Calculated properties

Crystal	Symmetry	Theory	Total magnetic moment per atom [μB per atom]
SnS (tin(II) sulfide)	P63mc, no. 186	r²SCAN+rVV10	0.00